Calculated properties

individual Mo adatom on the (110) face of molybdenum by r2SCAN+rVV10 → shortest distance to an Mo atom at the most stable adsorption site 2.39 Å, adatom z coordinate at its ground-state site, with the clean surface's topmost atom at z = 0 1.81 Å, net atomic charge from Bader analysis at the most stable site -0.11 e, magnitude of the Hirshfeld atomic spin population N↑ − N↓ of the adatom at the minimum-energy site 0.00 μ_B